Calculated properties

[transition-state theory on ωB97M-V//r2SCAN+rVV10] methylated amorphous SiO2 as a model for SiOCH, with 2.8 Si–CH3 nm⁻² and 1.4 OH nm⁻², methoxytrimethylsilane adsorbed, 10 Pa gas pressure, 1.45 nm² cell (remark: not checked against measurements; one patch of a glass that a learned potential made; the slab may have a lower form): log10 θ_mol,eq (fractional, non-reactive) at 250 °C = -6.1